Computed values

Calculations on the gas-phase dissociative ionization e⁻ + ZrCp(NH2) → Zr(NH2)⁺ + Cp + 2 e⁻ with PBE0-D3(BJ)//ωB97X-D3(BJ) (remark: not checked against measurements) yield a thermochemical threshold energy at 0 K of 10.54 eV. Calculations on the Ru adatom on the mixed Al/Ru-terminated Ru₂Al₃(112) surface (Os₂Al₃ structure) (ideal cut, lowest-energy termination) with PBEsol (remark: the same calculation in r2SCAN missed its lab check on pure metals' adatoms; this ideal face wouldn't be stable in equilibrium; uses lower magnetic states in which it wasn't relaxed) yield a migration barrier (along [-110]) of 1.41 eV and an activation energy of diffusion, formation plus migration (along [-110], stoichiometric crystal at 300 °C) of 2.57 eV. With HSE06 (relaxed in HSE06), we obtain for F on O's site in amorphous InGaZnO4 of low density (5.53 g/cm³) (at an O site originally bonded to Ga at 1.81 Å, Zn at 1.92 Å, In at 2.13 Å) (remark: a learned potential made the glass; not checked against measurements; one site in one model) a transition level below conduction band (+1/-1) of -0.26 eV. With r²SCAN+rVV10, we obtain for a surface N atom (bonded to 3 H and Si; donating an H bond to Cl, donating an H bond to N; level with the adsorbate-free surface's top heavy atom) beside reacted HCl (split into Cl (with no bond to the surface) and H (on N)) on Si(100)-(2×1) slab with one NH₂ at the same end of every dimer in a row and one H at the opposite end (coverage 0.85 per nm²) (remark: other products may be lower) a shortest bond length N-H of 1.02 Å, a longest bond length N-H of 1.07 Å, a bond length N-Si of 1.87 Å, a hydrogen-bond length from H to its acceptor (donated to N) of 2.17 Å and a hydrogen-bond length from H to its acceptor (donated to Cl) of 1.92 Å. Calculations on interstitial H in amorphous In-Ga-Zn oxide (In:Ga:Zn = 1:1:2) (162-atom sample no. 2) with HSE06 + transition-state theory with r²SCAN prefactors (remark: a learned potential made the glass; the activation energy is too high, to judge by measurements) yield a log10 of the defect's diffusivity in cm²/s (charge +1, at 100 °C) of -16.5, a log10 of the defect's diffusivity in cm²/s (charge +1, at 200 °C) of -13.6, a log10 of the defect's diffusivity in cm²/s (charge +1, at 300 °C) of -11.7 and a log10 of the defect's diffusivity in cm²/s (charge +1, at 400 °C) of -10.4. Calculations on a free-standing (101) film of 5 cation layers cut from tetragonal (P42/nmc) HfO2 (indexed on a 3.6 × 3.6 × 5.2 Å cell, with 2 × (O replaced by NH) on each face per 45 Å² cell) with r²SCAN on r²SCAN+rVV10 geometries (remark: not checked against measurements) yield an energy of the crystal that it was cut from relative to the bulk monoclinic (P21/c) phase of 147.5 meV per cation. Calculations on TiO₂:Sc,W (rutile, 2 Sc_Ti + 1 W_Ti in 8 f.u.) (lowest arrangement found, stress-free, space group Imm2, the ideal rutile cell's axes a ≤ b) with PBEsol (remark: the same calculation in r2SCAN+rVV10 missed its lab check; the cell is polar, so this may be a frozen ferroelectric's response; undoped rutile TiO2 comes out much too soft) yield a soft-mode frequency along a of 122 cm-1, a soft-mode frequency along b of 122 cm-1, a soft-mode frequency along c of 92 cm-1, a soft-mode share of the ionic permittivity along a of 0.26, a soft-mode share of the ionic permittivity along b of 0.26 and a soft-mode share of the ionic permittivity along c of 0.68. Calculations on an O vacancy near the interface of monoclinic ZrO2(001) on amorphous SiO2 (0.6 Å into the amorphous SiO2 from interface 1, at a site bonded to 1 Si + 1 Zr) with HSE06 (remark: one site in one model; shallow levels aren't counted) yield a stable charge with the Fermi level at the VBM of monoclinic ZrO2 of 2 e and a stable charge with the Fermi level at the CBM of monoclinic ZrO2 of -1 e. Calculations on the reaction Sn-O-H* + Hf(NMe2)4 → Sn-O-Hf(NMe2)3* + HNMe2 (next cycle's ligand exchange; following O-H* + SnCl4 → O-SnCl3* + HCl and then O-SnCl3* + H2O → O-SnCl2(OH)* + HCl and then O-SnCl2(OH)* + H2O → O-SnCl(OH)2* + HCl and then O-SnCl(OH)2* + H2O → O-Sn(OH)3* + HCl; the grafted Sn is bonded to one O and one OH of the surface) on alpha-cristobalite SiO₂ (101) surface, single silanol coverage 4.9 /nm² (1.63 nm² cell) with r²SCAN+rVV10 (remark: other bonds change too) yield a H-N distance at the transition state (a bond that the reaction forms) of 1.46 Å, a Hf-O distance at the transition state (a bond that the reaction forms) of 2.34 Å, a O-H distance at the transition state (a bond that the reaction breaks) of 1.12 Å, a Hf-N distance at the transition state (a bond that the reaction breaks) of 2.16 Å and a lower bound on the transition state's imaginary frequency of 510 cm-1. With scalar-relativistic r²SCAN, we obtain for a free pair of neutral iodine and mercury atoms (lowest electronic state found, positive if the Hg end is positive) a dipole moment (0.4 Å apart) of -2.72 D, a dipole moment (0.45 Å apart) of -0.25 D, a dipole moment (0.5 Å apart) of -0.38 D, a dipole moment (0.6 Å apart) of -1.78 D, a dipole moment (0.7 Å apart) of -1.46 D and a dipole moment (0.8 Å apart) of 0.35 D. Calculations on a Ga atom (neighbours O at 1.80, 1.87 and 1.92 Å; H at 1.58 Å; nearest metal Zn at 2.93 Å; 1.58 Å from the defect) at an O vacancy holding one H (charge 0; as H on metal; the missing O was bonded to 3 In and 1 Ga; nearest metals Ga at 2.2 Å, In at 2.4 Å, In at 2.5 Å, In at 2.6 Å and Zn at 3.1 Å) in amorphous In-Ga-Zn oxide (In:Ga:Zn = 1:2:1) with LAK on r²SCAN geometries (remark: not checked against measurements; a learned potential made the glass; it may ionize in a larger cell; the isotropic part lacks core polarization; this form is never the stable one in HSE06) yield an isotropic ⁶⁹Ga hyperfine coupling of 69.5 MHz, a principal ⁶⁹Ga hyperfine value (smallest in size) of 64.0 MHz, a principal ⁶⁹Ga hyperfine value (middle in size) of 64.5 MHz and a principal ⁶⁹Ga hyperfine value (largest in size) of 79.9 MHz. With LAK + Landauer transport, we obtain for the Σ9 (114)[1-10] symmetric tilt grain boundary in L12 Al3Sc (remark: the same calculation in r2SCAN missed its lab check on pure metals' clean boundaries) a specific resistance of 1.69 fΩ m², a mean electron reflection probability of 49.4 % and a Landauer conductance per area of 0.2916 ×10¹⁵ S/m². Calculations on a single Ir adatom on the fcc Ir (331) surface (ideal cut) with RPBE (remark: not checked against measurements) yield a formation energy (against the bulk) of 0.73 eV. Calculations on gaseous SnBr3 (name: tin tribromide) with ωB97X-D3(BJ) yield a Sn-Br distance (center to ligand) of 2.461 Å and a Br-Sn-Br angle of 108 degrees. Calculations on the reaction MoCl5 → MoCl4* + Cl* at a full inhibitor layer of (dimethylamino)trimethylsilane (bound by SiMe3(NMe2) → SiC5H14N* + ½ H2; 1.8 per nm²) on bare Pt(111) (1.67 nm² cell, gas at 10 Pa) with transition-state theory on rev-vdW-DF2//r²SCAN+rVV10 (remark: not checked against measurements; an unconfirmed saddle; its electronic state is in doubt; the inhibitors move aside, over an unknown barrier; with estimated vibrations) yield a Arrhenius activation energy of the reaction from the adsorbed state (400 °C) of 0.24 eV, a log10 of the rate constant of the reaction from the adsorbed state in s⁻¹ (400 °C) of 11.4, a log10 of the reverse rate constant in s⁻¹ (400 °C) of 10.2 and a log10 of the forward rate per site in s⁻¹, ignoring the reverse reaction (400 °C) of 4.1. Calculations on Cl at the Σ7 twist grain boundary on the (111) plane of fcc Cu (one solute atom per 1.16 nm²) with RPBE (remark: the same calculation in r2SCAN missed its lab check) yield a segregation energy from a substitutional site in bulk Cu (negative if bound) (most stable site) of -0.50 eV. With harmonic transition-state theory on RPBE//rev-vdW-DF2, we obtain for splitting of Mo(C₆H₆)(CO)* into co-products Mo(C₆H₆)* and CO* on the (110) face of molybdenum (remark: an earlier saddle may be higher) a log10 of the backward rate constant in s⁻¹ (300 °C, per site at unit coverages) of 12.1. Calculations on a free pair of neutral lithium and aluminum atoms (lowest electronic state found, relative to the separate atoms) with scalar-relativistic r²SCAN (remark: not checked against measurements) yield an interaction energy (0.05 Å apart) of 8102.2 eV, an interaction energy (0.07 Å apart) of 5201.9 eV, an interaction energy (0.1 Å apart) of 3125.2 eV, an interaction energy (0.125 Å apart) of 2205.5 eV, an interaction energy (0.15 Å apart) of 1626.0 eV and an interaction energy (0.2 Å apart) of 972.1 eV. With transition-state theory on HSE06-D3(BJ)//r²SCAN+rVV10, we obtain for the reaction Ge2H6(g) → GeH3* + GeH3* (dissociative adsorption) at the two atoms of one dimer (bare Ge and bare Ge) on pseudomorphic Si₀.₅Ge₀.₅(001)-2×1 on the Si lattice (−2.0% strain), with co-adsorbed H on sites surrounding the reaction site (2.36 nm² cell) (remark: r2SCAN+rVV10 missed its lab check on barriers; one random arrangement of the alloy) a log10 of the rate constant of crossing the barrier in s⁻¹ (from the adsorbed state, 800 °C) of 7.6 and a log10 of the rate constant of crossing the barrier in s⁻¹ (from the adsorbed state, 1000 °C) of 8.3. With r2SCAN, we obtain for a Zn atom (bonded to 4 O; 3.68 Å from the defect) at an O vacancy holding two H (charge +2; as one H on metal and a hydroxyl; the missing O was bonded to 1 Ga and 2 Zn; nearest metals Ga at 1.8 Å, Zn at 1.9 Å, Zn at 2.9 Å, Ga at 3.3 Å and Zn at 3.4 Å) in amorphous In-Ga-Zn oxide (In:Ga:Zn = 1:1:4) (remark: not checked against measurements; a learned potential made the glass; without the cell's charged background, about 0.2 eV higher per unit of positive charge; with the core hole its sign may differ) an initial-state Zn 1s binding-energy shift (relative to its element's mean in the defect-free film) of -0.14 eV and an initial-state Zn 1s binding-energy shift (relative to the same atom without the defect) of 0.04 eV. With RPBE//rev-vdW-DF2, we obtain for the reaction Ti(N(CH3)2)2(NH)Cl2* → Ti(N(CH3)2)2Cl2* + NH* on N/Ti-terminated TiN(100) (remark: this method puts whole depositions too far uphill) a reaction energy (each species adsorbed separately) of 0.89 eV. Calculations on amorphous HfO₂ with one added Ir atom (Fermi level at mid-gap) with r2SCAN (remark: not checked against measurements; a learned potential made the glass) yield a most stable charge state of 1 e. With r²SCAN-D4/SMD//B3LYP-D4 with no outer waters and a literature proton hydration energy, we obtain for the loss of H⁺ from [Ru(C₂H₆O₇P₂)(H₂O)₄]⁺ to give [Ru(C₂H₅O₇P₂)(H₂O)₄] in water (ligand, in any protonation state: 1-hydroxyethane-1,1-diphosphonate) (remark: the same calculation in ωB97M-V/SMD missed its lab check; the method's mean absolute error on like measurements is 4.0 log units) a pKa at 25 °C of -0.4. With r2SCAN, we obtain for N_O–Hᵢ in anatase TiO₂ [I4₁/amd] (charge 0, Cs symmetry, local vibrational mode: the highest of 2, mainly a stretch of N-H) an isotope shift of the harmonic wavenumber (D in place of the defect's H) of -911.8 cm-1, a harmonic H/D wavenumber ratio (D in place of the defect's H) of 1.372 and an isotope shift of the harmonic wavenumber (¹⁵N in place of ¹⁴N at the defect's N) of -6.9 cm-1.